Calculated properties

Task: estimate the rev-vdW-DF2 result for Co(tmeda)Cl adsorbed on Co/Si-terminated CoSi(100) (tmeda: tetramethylethylenediamine).
Answer: net Bader charge on the adsorbate -0.40 e, work function change on adsorption (one adsorbate per 1.56 nm²) -1.09 eV and highest harmonic wavenumber of the adsorbate 3071 cm-1

Q: What does r2SCAN+rVV10 give for WCl$_5$ on a distorted clean cubic TaN(100) surface (coverage 0.65 × 10¹⁴ cm⁻², molecular state) (remark: the program warned about an electronic state; the thin slab distorts; the surface is metastable, as it has a lower form)?
A: The net Bader charge on the adsorbate is -1.52 e, the work function change on adsorption is 1.39 eV and the magnitude of the adsorbate's Hirshfeld spin moment is 0.05 μB.